Calculations on the recoil ejection of SiF from the surface of Cl/Si(100)-(2×1) (1 Cl per dimer atom, then Cl → F at 5.1 nm⁻²) (T = 0 K, supercell area 1.18 nm², outward normal recoil of the whole SiF species, with its Si atom 1.93 Å deeper than the topmost atom and 3 Si–Si bonds to the surface) with r²SCAN (remark: this method missed its lab check on differences between elements' cohesive energies) yield a neutral SiF removal energy at frozen geometry of 6.31 eV.